DFT results

compound	symmetry	system	functional	remark	defect formation energy [eV]
Cd2SnGeAs4	I-4	neutral Cd vacancy (site 1 of 2), 32-atom cell, from the pure elements	PBEsol+D3(BJ)	doubtful: it includes the strain energy of another functional's geometry	2.25
AgGa$_{12}$Y$_{3}$	P4/mmm	neutral gallium vacancy (site 1 of 5), 32-atom supercell, referenced to the pure elements	TM	doubtful: it includes the strain energy of another functional's geometry	1.36
AsIn$_{7}$PSb$_{5}$	P1	neutral antimony vacancy (site 3 of 5), 28-atom supercell, referenced to the pure elements	mBEEF	doubtful: it includes the strain energy of another functional's geometry	2.46
CdCu$_{4}$Yb	F-43m	neutral copper antisite on the cadmium site, 24-atom supercell, referenced to the pure elements	HSE06 hybrid DFT	doubtful: it includes the strain energy of another functional's geometry	0.46
ordered ZnSe$_{0.5}$Te$_{0.5}$	P3m1	neutral tellurium antisite on the selenium site, 36-atom supercell, referenced to the pure elements	r²SCAN+D4+SOC	doubtful: it includes the strain energy of another functional's geometry	0.41
Hf$_{6}$NiTe$_{2}$	P31m	neutral tellurium interstitial, 27-atom supercell, referenced to the pure elements	SevenNet-l3i5 (machine-learned potential)	doubtful	1.59
YRhAu2	I-4m2	neutral Xe interstitial, 32-atom cell, from the pure elements	GGA-PBEsol	doubtful: a label or description may not fit the structure that was computed	7.65
PtZn3	C2/m	neutral Zn vacancy (site 1 of 3), 32-atom cell, Pt-rich	r2SCAN meta-GGA	-	0.15
Cu$_{3}$KSe$_{2}$	C2/m	neutral potassium interstitial, 36-atom supercell, referenced to the pure elements	SCAN+rVV10	doubtful: it includes the strain energy of another functional's geometry	1.50
Ca$_{2}$GaGe$_{4}$Ni$_{3}$	P-4m2	neutral nickel vacancy (4-fold site), 30-atom supercell, referenced to the pure elements	DFT-LDA	doubtful: it includes the strain energy of another functional's geometry	0.52
AlC$_{2}$Hf	P4/mmm	neutral aluminum antisite on the hafnium site, 32-atom supercell, referenced to the pure elements	DFT-LDA	doubtful: it includes the strain energy of another functional's geometry	2.92
Mo$_{3}$Ta$_{2}$	I4/mmm	neutral molybdenum vacancy (14-fold site), 25-atom supercell, Mo-rich conditions	r2SCAN meta-GGA	-	4.15
Cd$_{2}$O$_{6}$Sn$_{3}$Zn	Cm	neutral cadmium antisite on the tin site (site 3 of 3), 24-atom supercell, referenced to the pure elements	DFT-LDA	doubtful: it includes the strain energy of another functional's geometry	2.09
Ga3Al5N7P	P3m1	neutral P-on-Ga antisite (site 3 of 3), 48-atom cell, from the pure elements	PBEsol+D3(BJ)	doubtful: it includes the strain energy of another functional's geometry	3.23
Ba$_{2}$O$_{6}$SrU	R-3	neutral barium vacancy, 30-atom supercell, referenced to the pure elements	GGA-PBEsol	-	8.20
CoIn$_{3}$Pd$_{12}$	P4/mmm	neutral palladium vacancy (site 5 of 5), 32-atom supercell, referenced to the pure elements	r2SCAN meta-GGA	doubtful: it includes the strain energy of another functional's geometry	0.89
Hf2AsP	P63/mmc	neutral As-on-P antisite, 32-atom cell, from the pure elements	GGA-PBEsol	-	0.90
FrLiMgTe$_{2}$	I-4m2	neutral lithium vacancy, 25-atom supercell, referenced to the pure elements	DFT-LDA	doubtful: it includes the strain energy of another functional's geometry	2.92
Sc$_{6}$Se$_{5}$Zn	C2/m	neutral selenium vacancy (site 1 of 3), 36-atom supercell, referenced to the pure elements	GGA-PBEsol	-	4.04
Sc7AlN8	P2/m	neutral Sc vacancy (site 3 of 5), 32-atom cell, from the pure elements	GGA-PBEsol	doubtful	9.84
AgPdSc$_{2}$	Fm-3m	neutral palladium vacancy, 32-atom supercell, referenced to the pure elements	HSE06 hybrid DFT	doubtful: it includes the strain energy of another functional's geometry	2.86
GaN$_{6}$Sc$_{5}$	C2/m	neutral scandium vacancy (site 3 of 3), 36-atom supercell, referenced to the pure elements	GGA-PBEsol	-	9.18
BaMn$_{2}$O$_{14}$Si$_{4}$Sr$_{2}$	C2	neutral manganese vacancy (4-fold site), 46-atom supercell, referenced to the pure elements	mBEEF	doubtful: it includes the strain energy of another functional's geometry	7.31
GaNi$_{2}$Y	P6$_{3}$/mmc	neutral nickel antisite on the yttrium site, 32-atom supercell, referenced to the pure elements	r2SCAN meta-GGA	-	3.45